Computed values

crystal	symmetry	system	theory	remark	result
bare TiN(100) surface	-	ordered monolayer of the carboxylic acid C3H6O2 (R-COOH → RCOO* + ½ H2, R = ethyl), packing density 3.74 molecules/nm², 1 per supercell	optB88-vdW on rev-vdW-DF2 geometries	not checked against measurements	ΔE_rxn per molecule (vs uncoated surface + gas, negative if favourable) -2.60 eV
Al6Re	Cmcm, orthorhombic	Al_Re–V_Re defect complex	DFT-PBEsol	not checked against measurements	binding energy (Re vacancy and Al on Re's site, > 0 is attractive) 0.14 eV
low quartz (silica)	-	substitutional technetium impurity at the silicon site, charge +2, spin 1/2, about C2 symmetry, nucleus: O with 2 Si at 1.58 to 1.63 Å, 4.1 Å from the atom with the most spin, mean of 2 alike	DFT-HSE06	-	smallest-magnitude principal value of the ¹⁷O hyperfine tensor -0.03 MHz; principal component of A(¹⁷O) with the second-largest magnitude 0.05 MHz; ¹⁷O principal hyperfine coupling constant (largest in magnitude) -2.63 MHz; core correction A_1c to the ¹⁷O Fermi-contact hyperfine coupling 0.55 MHz
HN(CH3)2* → CH3NHCH2* + H* on Ru(10-11)	-	-	optB88-vdW//rev-vdW-DF2	not checked against measurements	Δ_rE for separately adsorbed species -0.31 eV
gaseous (tert-butyl)phosphine (PH2(tBu))	-	C atom (bonded to 3 H and C; one of 3 alike), isolated molecule	r²SCAN on r²SCAN+rVV10 geometries	-	Bader charge on C in the ground state -0.04 e; atoms-in-molecules (AIM) charge on C with the core vacancy present and its charge counted -1.08 e; max–min spread in initial-state C 1s chemical shifts among like atoms 0.06 eV
bare Ta(110)	-	ordered monolayer of the carboxylic acid C5H10O2 (R-COOH → RCOO* + ½ H2, R = butyl), 5.21 molecules per nm², 2 per cell	BEEF-vdW on rev-vdW-DF2 geometries	not checked against measurements	work function of the bare surface 5.01 eV
polar Pca2_1 HfO2(111) slab between the (0001) faces of two ruthenium electrodes shorted together	-	6-cation-layer monodomain film, sharp interfaces, hcp Ru electrodes strained to the film lattice, P referenced to cubic fluorite	TASK on r²SCAN+rVV10 geometries	the same calculation in r2SCAN+rVV10 missed its lab check; includes any change in the interface's bonding	n-type SBH difference between polarization states (away from minus toward the electrode) -0.22 eV
(Al + Ta)-doped rutile TiO2 (8-f.u. cell, Ti sites substituted with 1 Al and 1 Ta)	-	(101) film strained to lattice-match RuO2, minimum-energy configuration among those sampled, P1 space group, ideal rutile coordinate system	DFT (LDA)	not checked against measurements; for one orientation of the dopants; undoped rutile TiO2 comes out much too soft; includes local shifts around the defects	mean polar displacement Δ_Ti along a 0.017 Å; avg. Ti polar shift ∥ b 0.016 Å; mean polar displacement Δ_Ti along c 0.032 Å; ionic dipole moment per unit volume from formal charges 6.8 μC cm⁻²
low-density amorphous InGaZnO4 (5.53 g/cm³) with an O vacancy	-	168-atom model no. 4, E_F = E_CBM, chemical potential from ½O2	DFT-HSE06	a learned potential made the glass; not checked against measurements; corrected for the glass's own relaxation	minimum formation energy among the sites for charge +2 2.64 eV
wurtzite-structure GaN with an overall cation-site Sc fraction of 33.3% and the dopants placed only in every other basal plane	-	Ga32Sc16N48 periodic cell, no epitaxial constraint, relaxed lattice, free of domain walls	DFT-r2SCAN	not checked against measurements	C11 286 GPa; C12 127 GPa; C13 117 GPa; C33 261 GPa; C44 68 GPa
clean tungsten (110) surface	-	reaction AlMe2(OiPr) → AlMe(OiPr)* + Me* (AlMe2(OiPr) = isopropoxodimethylaluminium) at a full inhibitor layer of butanethiol (bound by BuSH → C4H9* + S* + ½ H2; 2.7 per nm²), A = 1.48 nm² per cell	rev-vdW-DF2//r²SCAN+rVV10	not checked against measurements; from a constrained structure, not a true saddle; the inhibitors move aside, over an unknown barrier; the top may be a constrained point on the way into the layer	transition-state energy relative to the separated reactants 0.01 eV; transition-state destabilization by the inhibitor (positive if raised), inhibited minus uninhibited surface at their respective best sites 2.57 eV
H3PO4-induced splitting of Ga(OH)2(H2O)-NHGa(OH)2(H2O) (GaN model cluster) at its Ga–N bond under aqueous conditions	-	3 extra explicit H2O, [etchant] = 1 M, incoming ligand coordinates to the metal first	PBE0-D3(BJ)/SMD//B3LYP-D4	this method missed its lab check; includes the metal's uptake of water; the metal may hold too few waters; forms with a further bridge, which can be much lower, were left out	relative Gibbs energy of the pre-reactive complex (25 °C, separated reactants as zero) -26.9 kJ/mol; relative Gibbs energy ΔG of the intermediate (bond uncleaved, incoming non-water group bound to the metal, 25 °C, separated reactants as zero) -54.8 kJ/mol; ΔG(TS2, Ga–N cleavage + H transfer) vs. separated reactants at 25 °C 11.1 kJ/mol; ΔG_PC relative to isolated reactants (T = 25 °C) -63.6 kJ/mol